DFT results

compound	system	functional	remark	result
amorphous In-Ga oxide (In:Ga = 1:2)	In atom (neighbours O at 2.12, 2.14, 2.18, 2.21, 2.26 and 2.57 Å; nearest metal Ga at 3.22 Å; 5.01 Å from the defect) at an O vacancy holding one H (charge 0; as H on metal; the missing O was bonded to 2 In and 1 Ga; nearest metals In at 1.8 Å, Ga at 1.9 Å, In at 2.4 Å, Ga at 3.2 Å and Ga at 3.3 Å)	LAK on r2SCAN geometries	a learned potential made the glass; it may ionize in a larger cell; this form is never the stable one in HSE06	net s spin on the atom (in its PAW sphere) 0.003 electrons; net p spin on the atom (in its PAW sphere) 0.000 electrons; net d spin on the atom (in its PAW sphere) 0.000 electrons
amorphous gallium-zinc oxide (5:1 Ga:Zn)	Ga atom (neighbours O at 1.87, 1.91, 2.01 and 2.17 Å; nearest metal Ga at 2.73 Å; 1.85 Å from the defect) with the most spin in its sphere at an O vacancy holding one H (charge 0; as H on metal; the missing O was bonded to 3 Ga and 1 Zn; nearest metals Ga at 1.6 Å, Ga at 1.9 Å, Ga at 2.3 Å, Zn at 2.7 Å and Ga at 3.4 Å)	HSE06 on r2SCAN geometries	a learned potential made the glass; this form is never the stable one in HSE06	net s spin on the atom (in its PAW sphere) 0.112 electrons; net p spin on the atom (in its PAW sphere) 0.104 electrons; net d spin on the atom (in its PAW sphere) 0.010 electrons
amorphous In-Zn oxide (In:Zn = 1:3)	O atom (neighbours Zn at 1.95 Å (which has 4 O), Zn at 1.99 Å (4 O), Zn at 2.00 Å (4 O), Zn at 2.02 Å (4 O); 2.69 Å from the defect) at interstitial H (charge 0; as H on metal; nearest metals Zn at 1.7 Å, Zn at 2.1 Å, Zn at 2.5 Å, Zn at 2.8 Å and Zn at 3.1 Å)	r2SCAN	a learned potential made the glass; the structure isn't a minimum in HSE06; this form is never the stable one in HSE06	net s spin on the atom (in its PAW sphere) 0.003 electrons; net p spin on the atom (in its PAW sphere) 0.075 electrons
a-In–Ga–Zn–O with cation ratio In:Ga:Zn = 1:4:1	O atom (neighbours Ga at 1.82 Å (which has 4 O), Ga at 1.89 Å (4 O), In at 2.31 Å (4 O); 2.71 Å from the defect) at an O vacancy (charge +1; the missing O was bonded to 1 In and 2 Ga; nearest metals In at 1.2 Å, Ga at 2.6 Å, Ga at 3.1 Å, Ga at 3.3 Å and Zn at 3.4 Å)	LAK on r2SCAN geometries	a learned potential made the glass; this form is never the stable one in HSE06	net s spin on the atom (in its PAW sphere) 0.011 electrons; net p spin on the atom (in its PAW sphere) 0.061 electrons
glassy InGaZnO₄	O atom (neighbours Ga at 1.84 Å (which has 4 O), Zn at 2.06 Å (5 O), In at 2.10 Å (5 O); 3.33 Å from the defect) at an O vacancy (charge +1; the missing O was bonded to 3 In and 1 Zn; nearest metals Zn at 1.8 Å, In at 2.2 Å, In at 2.4 Å, In at 2.5 Å and Zn at 3.0 Å)	LAK on r2SCAN geometries	a learned potential made the glass; this form is never the stable one in HSE06	net s spin on the atom (in its PAW sphere) 0.004 electrons; net p spin on the atom (in its PAW sphere) 0.051 electrons
a-In–Ga–Zn–O with cation ratio In:Ga:Zn = 1:3:2	O atom (neighbours Ga at 1.84 Å (which has 4 O), Ga at 1.87 Å (3 O), Zn at 2.00 Å (4 O); 2.95 Å from the defect) at an O vacancy (charge +1; the missing O was bonded to 2 Ga and 2 Zn; nearest metals Zn at 1.4 Å, Ga at 1.8 Å, Zn at 2.3 Å, Ga at 2.3 Å and Ga at 3.4 Å)	HSE06 on r2SCAN geometries	a learned potential made the glass; this form is never the stable one in HSE06	net s spin on the atom (in its PAW sphere) 0.006 electrons; net p spin on the atom (in its PAW sphere) 0.050 electrons
amorphous In-Ga-Zn oxide (In:Ga:Zn = 5:1:6)	In atom (neighbours O at 2.06, 2.09, 2.22, 2.23 and 2.35 Å; nearest metal Zn at 3.26 Å; 2.27 Å from the defect) at an O vacancy (charge +1; the missing O was bonded to 4 In; nearest metals In at 1.7 Å, In at 2.2 Å, In at 2.3 Å, In at 2.4 Å and Zn at 3.7 Å)	LAK on r2SCAN geometries	a learned potential made the glass; it may ionize in a larger cell; this form is never the stable one in HSE06	net s spin on the atom (in its PAW sphere) 0.006 electrons; net p spin on the atom (in its PAW sphere) -0.002 electrons; net d spin on the atom (in its PAW sphere) 0.000 electrons
amorphous Ga-Zn oxide (Ga:Zn = 1:1)	O atom (neighbours Ga at 1.92 Å (which has 4 O), Ga at 1.96 Å (3 O), Zn at 1.97 Å (4 O), Zn at 2.07 Å (4 O); 3.31 Å from the defect) at an O vacancy (charge +1; the missing O was bonded to 2 Ga and 1 Zn; nearest metals Ga at 1.9 Å, Zn at 1.9 Å, Ga at 2.5 Å, Zn at 3.0 Å and Ga at 3.4 Å)	r2SCAN	a learned potential made the glass; this form is never the stable one in HSE06	net s spin on the atom (in its PAW sphere) 0.006 electrons; net p spin on the atom (in its PAW sphere) 0.052 electrons
a-In–Ga–Zn–O with cation ratio In:Ga:Zn = 1:1:4	O atom (neighbours Zn at 1.91 Å (which has 5 O), Zn at 1.96 Å (4 O), In at 2.06 Å (5 O); 2.45 Å from the defect) at interstitial H (charge 0; as H on metal; nearest metals Zn at 1.7 Å, Zn at 2.0 Å, Zn at 3.0 Å, Zn at 3.2 Å and In at 3.3 Å)	LAK on r2SCAN geometries	a learned potential made the glass; the structure isn't a minimum in HSE06; this form is never the stable one in HSE06	net s spin on the atom (in its PAW sphere) 0.004 electrons; net p spin on the atom (in its PAW sphere) 0.073 electrons
amorphous indium-gallium oxide (1:5 In:Ga)	O atom (neighbours Ga at 1.83 Å (which has 4 O), Ga at 1.85 Å (4 O), In at 2.18 Å (5 O); 3.12 Å from the defect) at an O vacancy (charge +1; the missing O was bonded to 1 In and 2 Ga; nearest metals Ga at 2.1 Å, In at 2.1 Å, Ga at 2.6 Å, Ga at 2.9 Å and Ga at 3.4 Å)	r2SCAN	a learned potential made the glass; it may ionize in a larger cell; this form is never the stable one in HSE06	net s spin on the atom (in its PAW sphere) 0.007 electrons; net p spin on the atom (in its PAW sphere) 0.013 electrons
amorphous gallium-zinc oxide (1:2 Ga:Zn)	O atom (neighbours Zn at 1.95 Å (which has 3 O), Zn at 1.97 Å (4 O), Zn at 2.07 Å (4 O), Zn at 2.09 Å (4 O); 2.71 Å from the defect) at interstitial H (charge 0; as H on metal; nearest metals Zn at 1.7 Å, Zn at 1.9 Å, Ga at 2.9 Å, Zn at 3.6 Å and Ga at 3.7 Å)	r2SCAN	a learned potential made the glass; the structure isn't a minimum in HSE06; this form is never the stable one in HSE06	net s spin on the atom (in its PAW sphere) 0.004 electrons; net p spin on the atom (in its PAW sphere) 0.107 electrons
a-In–Ga–Zn–O with cation ratio In:Ga:Zn = 1:2:1	Ga atom (neighbours O at 1.89, 1.91, 1.91, 1.93 and 2.08 Å; nearest metal Ga at 2.81 Å; 4.93 Å from the defect) at an O vacancy (charge +1; the missing O was bonded to 1 In, 1 Ga and 1 Zn; nearest metals Ga at 1.9 Å, Zn at 2.3 Å, In at 2.5 Å, Ga at 3.2 Å and Zn at 3.2 Å)	r2SCAN	a learned potential made the glass; this form is never the stable one in HSE06	net s spin on the atom (in its PAW sphere) 0.005 electrons; net p spin on the atom (in its PAW sphere) 0.004 electrons; net d spin on the atom (in its PAW sphere) 0.001 electrons
amorphous gallium-zinc oxide (2:1 Ga:Zn)	O atom (neighbours Ga at 1.84 Å (which has 3 O), Ga at 1.86 Å (4 O), Zn at 1.97 Å (4 O); 2.79 Å from the defect) at an O vacancy (charge +1; the missing O was bonded to 2 Ga and 1 Zn; nearest metals Ga at 1.6 Å, Zn at 2.0 Å, Ga at 2.5 Å, Zn at 2.9 Å and Ga at 3.1 Å)	LAK on r2SCAN geometries	a learned potential made the glass; this form is never the stable one in HSE06	net s spin on the atom (in its PAW sphere) 0.007 electrons; net p spin on the atom (in its PAW sphere) 0.045 electrons
glassy Ga₂O₃	Ga atom (neighbours O at 1.84, 1.85, 1.86 and 1.87 Å; nearest metal Ga at 2.93 Å; 2.75 Å from the defect) at interstitial H (charge 0; as H on metal; nearest metals Ga at 1.8 Å, Ga at 2.3 Å, Ga at 2.7 Å, Ga at 3.0 Å and Ga at 3.0 Å)	LAK on r2SCAN geometries	a learned potential made the glass; this form is never the stable one in HSE06	net s spin on the atom (in its PAW sphere) -0.004 electrons; net p spin on the atom (in its PAW sphere) -0.005 electrons; net d spin on the atom (in its PAW sphere) 0.002 electrons
a-In–Ga–Zn–O with cation ratio In:Ga:Zn = 2:1:2	H atom (neighbours Zn at 1.79 Å (which has 3 O), In at 1.96 Å (4 O), In at 2.42 Å (5 O); nearest O at 2.84 and 2.85 Å) at an O vacancy holding two H (charge +1; as two H on metals; the missing O was bonded to 3 In and 1 Zn; nearest metals In at 2.0 Å, Zn at 2.1 Å, In at 2.3 Å, In at 2.5 Å and Zn at 3.6 Å)	HSE06 on r2SCAN geometries	a learned potential made the glass; the structure isn't a minimum in HSE06; this form is never the stable one in HSE06	net s spin on the atom (in its PAW sphere) 0.022 electrons
a-In–Ga–Zn–O with cation ratio In:Ga:Zn = 1:1:2	Ga atom (neighbours O at 1.88, 1.93, 1.93 and 2.07 Å; nearest metal Zn at 2.81 Å; 1.76 Å from the defect) at an O vacancy (charge +1; the missing O was bonded to 2 Ga and 1 Zn; nearest metals Ga at 1.5 Å, Ga at 1.8 Å, Zn at 2.0 Å, In at 3.2 Å and Zn at 3.2 Å)	r2SCAN	a learned potential made the glass; the structure isn't a minimum in HSE06; this form is never the stable one in HSE06	net s spin on the atom (in its PAW sphere) 0.021 electrons; net p spin on the atom (in its PAW sphere) 0.047 electrons; net d spin on the atom (in its PAW sphere) 0.015 electrons
amorphous In-Ga-Zn oxide (In:Ga:Zn = 3:1:2)	In atom (neighbours O at 2.11, 2.11 and 2.14 Å; nearest metal In at 3.16 Å; 1.76 Å from the defect) with the most spin in its sphere at an O vacancy (charge +1; the missing O was bonded to 1 In, 1 Ga and 2 Zn; nearest metals In at 1.8 Å, Zn at 2.2 Å, Zn at 2.6 Å, Ga at 3.0 Å and Ga at 3.6 Å)	LAK on r2SCAN geometries	a learned potential made the glass; this form is never the stable one in HSE06	net s spin on the atom (in its PAW sphere) 0.160 electrons; net p spin on the atom (in its PAW sphere) 0.093 electrons; net d spin on the atom (in its PAW sphere) -0.004 electrons
amorphous In-Zn oxide (In:Zn = 5:1)	In atom (neighbours O at 2.01, 2.11, 2.12, 2.14 and 2.21 Å; nearest metal In at 3.15 Å; 5.15 Å from the defect) at an O vacancy (charge +1; the missing O was bonded to 1 In and 2 Zn; nearest metals Zn at 1.8 Å, In at 2.0 Å, Zn at 2.3 Å, In at 3.1 Å and In at 3.6 Å)	r2SCAN	a learned potential made the glass; it may ionize in a larger cell; this form is never the stable one in HSE06	net s spin on the atom (in its PAW sphere) 0.002 electrons; net p spin on the atom (in its PAW sphere) 0.002 electrons; net d spin on the atom (in its PAW sphere) 0.001 electrons
a-In–Ga–Zn–O with cation ratio In:Ga:Zn = 1:3:6	Ga atom (neighbours O at 1.82, 1.83, 1.90 and 1.91 Å; nearest metal Zn at 2.70 Å; 5.14 Å from the defect) at an O vacancy (charge +1; the missing O was bonded to 1 In and 2 Zn; nearest metals In at 2.0 Å, Zn at 2.5 Å, Zn at 2.9 Å, Zn at 2.9 Å and Zn at 3.0 Å)	r2SCAN	a learned potential made the glass; it may ionize in a larger cell; this form is never the stable one in HSE06	net s spin on the atom (in its PAW sphere) 0.003 electrons; net p spin on the atom (in its PAW sphere) 0.002 electrons; net d spin on the atom (in its PAW sphere) 0.001 electrons
amorphous indium-gallium oxide (1:1 In:Ga)	In atom (neighbours O at 2.13, 2.14, 2.14, 2.15, 2.21 and 2.42 Å; nearest metal Ga at 2.93 Å; 4.98 Å from the defect) at an O vacancy (charge +1; the missing O was bonded to 1 In and 2 Ga; nearest metals Ga at 1.7 Å, In at 1.9 Å, Ga at 2.5 Å, Ga at 3.3 Å and In at 3.4 Å)	r2SCAN	a learned potential made the glass; this form is never the stable one in HSE06	net s spin on the atom (in its PAW sphere) 0.002 electrons; net p spin on the atom (in its PAW sphere) 0.001 electrons; net d spin on the atom (in its PAW sphere) 0.001 electrons
a-In–Ga–Zn–O with cation ratio In:Ga:Zn = 2:1:1	In atom (neighbours O at 2.12, 2.22, 2.23, 2.26, 2.31 and 2.31 Å; nearest metal Zn at 3.17 Å; 4.57 Å from the defect) at an O vacancy (charge +1; the missing O was bonded to 3 In and 1 Ga; nearest metals In at 1.9 Å, In at 2.0 Å, Ga at 2.4 Å, In at 2.8 Å and Zn at 3.3 Å)	HSE06 on r2SCAN geometries	a learned potential made the glass; it may ionize in a larger cell; this form is never the stable one in HSE06	net s spin on the atom (in its PAW sphere) 0.005 electrons; net p spin on the atom (in its PAW sphere) 0.002 electrons; net d spin on the atom (in its PAW sphere) 0.001 electrons
amorphous indium-zinc oxide (2:1 In:Zn)	Zn atom (neighbours O at 1.92, 1.97 and 2.07 Å; nearest metal Zn at 2.70 Å; 1.84 Å from the defect) at an O vacancy (charge +1; the missing O was bonded to 1 In and 2 Zn; nearest metals Zn at 1.8 Å, In at 2.1 Å, Zn at 2.5 Å, In at 3.5 Å and In at 3.5 Å)	HSE06 on r2SCAN geometries	a learned potential made the glass; this form is never the stable one in HSE06	net s spin on the atom (in its PAW sphere) 0.042 electrons; net p spin on the atom (in its PAW sphere) 0.053 electrons; net d spin on the atom (in its PAW sphere) 0.009 electrons
a-In–Ga–Zn–O with cation ratio In:Ga:Zn = 5:1:3	Ga atom (neighbours O at 1.82, 1.83 and 1.86 Å; nearest metal Zn at 2.84 Å; 1.65 Å from the defect) with the most spin in its sphere at an O vacancy (charge +1; the missing O was bonded to 1 In, 1 Ga and 1 Zn; nearest metals Ga at 1.6 Å, Zn at 1.7 Å, In at 2.3 Å, Zn at 3.4 Å and In at 3.5 Å)	r2SCAN	a learned potential made the glass; it may ionize in a larger cell; this form is never the stable one in HSE06	net s spin on the atom (in its PAW sphere) 0.061 electrons; net p spin on the atom (in its PAW sphere) 0.089 electrons; net d spin on the atom (in its PAW sphere) 0.013 electrons